MnCo2 (Fd-3m), on the lattice of TiCo2
functional: TM
density of states within about 0.2 eV of the Fermi energy: 0.974 states/eV per atom
spin polarisation near the Fermi level: -68.02 %
maximum spin magnetic moment on a single atom: 3.497 μB

VMnCoCu (Pmmm)
functional: r²SCAN
remark: doubtful
K$_0$: 129 GPa

Li2O (P42/mnm)
functional: GGA-PBEsol
unit cell dimension a: 4.288 Å
c-axis lattice parameter: 3.065 Å
crystal density: 1.761 g cm⁻³
mean nearest-neighbour distance: 1.890 Å
experiment: Li2O (cubic, Fm-3m): density 2.02 g/cm³ (298 K)

Ta$_2$RuCo (P4/mmm, no. 123), pressure: 4 GPa
functional: SCAN
calculated E$_{gap}$: 0.00 eV